Formula, Symmetry, Functional, Result
Ag₂P₂Th, "P3̄m1, No. 164", r²SCAN, P 3p-band center vs. VBM (occupied states) -2.75 eV
Ba₄Br₁₀Pb, "Immm, No. 71", r2SCAN+rVV10, Br 4p-band center vs. VBM (occupied states) -1.14 eV
Cs2USb2S6, C2/m, r2SCAN+rVV10, Sb 5s-band center vs. VBM (occupied states) -8.43 eV; per-atom electron population of the occupied Sb(5p) states 2.7; per-atom electron population of the occupied S(3p) states 4.5; S 3p-band center vs. VBM (occupied states) -1.99 eV
Cl₈K₂Th, "C2/m, No. 12", r2SCAN+rVV10, Cl 3p-band center vs. VBM (occupied states) -1.36 eV
Mo₃S₆Se₂W, "P6̄m2, No. 187", r2SCAN+rVV10, S 3p-band center vs. VBM (occupied states) -4.09 eV
Cl₆GeRb₂, "Fm3̄m, No. 225", r2SCAN+rVV10, Cl 3p-band center vs. VBM (occupied states) -1.46 eV
Br₈CrK₃Tl₃, "C2/m, No. 12", r2SCAN+U+rVV10, Cr 3d-band center vs. VBM (occupied states) -1.80 eV; per-atom electron population of the occupied Br(4p) states 5.6; Br 4p-band center vs. VBM (occupied states) -2.63 eV
I₇In₅Mn, "Cm, No. 8", r2SCAN+U+rVV10, I 5p-band center vs. VBM (occupied states) -2.45 eV
AgBiSnTe₃, "P2₁/m, No. 11", r2SCAN+rVV10, Sn 5s-band center vs. VBM (occupied states) -6.10 eV; per-atom electron population of the occupied Sn(5p) states 1.9; per-atom electron population of the occupied Te(5s) states 1.8; Te 5s-band center vs. VBM (occupied states) -10.86 eV; per-atom electron population of the occupied Te(5p) states 4.4; Te 5p-band center vs. VBM (occupied states) -2.32 eV
CeGeKSe₄, "P2₁, No. 4", r2SCAN+rVV10, Ge 4s-band center vs. VBM (occupied states) -10.30 eV; per-atom electron population of the occupied Ge(4p) states 2.3; per-atom electron population of the occupied Se(4p) states 4.6; Se 4p-band center vs. VBM (occupied states) -2.76 eV
Br₆KSb, "P4₂/m, No. 84", r2SCAN+rVV10, Br 4p-band center vs. VBM (occupied states) -1.30 eV
AgGeLiS₄Sr, "I4̄, No. 82", r²SCAN, S 3p-band center vs. VBM (occupied states) -3.02 eV
BaCu₂S₄Zr, "I222, No. 23", r²SCAN, S 3p-band center vs. VBM (occupied states) -3.29 eV
Br₈NaRbTl₂, "I4̄, No. 82", r2SCAN+rVV10, Br 4p-band center vs. VBM (occupied states) -1.14 eV
Sb₂SrTe₄, "Cmcm, No. 63", r2SCAN+rVV10, Te 5p-band center vs. VBM (occupied states) -2.25 eV
AgPuRbS₃, "Cmcm, No. 63", r2SCAN+rVV10, Pu 5f-band center vs. VBM (occupied states) -1.42 eV; per-atom electron population of the occupied S(3p) states 4.6; S 3p-band center vs. VBM (occupied states) -2.39 eV